Q: What does r2SCAN+rVV10 shifted to the HSE06 gap give for Na2LiNpBr6 (R3)?
A: The refractive index extrapolated to infinite wavelength is 1.74, the ε_inf is 3.04, the real refractive index (589 nm) is 1.77, the long-wavelength birefringence is 0.018, the birefringence at 589 nm is 0.023 and the Abbe number is 37.

Q: What does r2SCAN give for NbPt7 (C2/m)?
A: The absorptive part ε_2 of the interband dielectric function averaged from 800 to 2500 nm is 77.